a free-standing (110) film of 6 cation layers cut from tetragonal (P42/nmc) HfO2, indexed on a 3.6 × 3.6 × 5.2 Å cell, with 1 H2O taken up on each face per 26 Å² cell; PBEsol on r2SCAN+rVV10 geometries (remark: the same calculation in r2SCAN+rVV10 missed its lab check; it may have no barrier to the lower form; the bare film was held to its symmetry; only metastable); [E(slab + n H2O) − E(bare slab) − n E(H2O)]/n -1.955 eV